Task: estimate the derived from the RPA on formation and cohesion (on r²SCAN's orbitals) result for monoclinic Sc3S4 (space group C2/m, monoclinic).
Answer: heat of formation per weight by the RPA 5.462 kJ/g

Task: estimate the derived from the RPA on formation and cohesion (on r²SCAN's orbitals) result for orthorhombic VMnB2 (space group Amm2, orthorhombic).
Answer: heat of formation per weight by the RPA 1.778 kJ/g

Task: estimate the derived from the RPA on formation and cohesion (on r²SCAN's orbitals) result for triclinic Rb2TiSe2S (space group P-1, triclinic).
Answer: heat of formation per weight by the RPA 2.058 kJ/g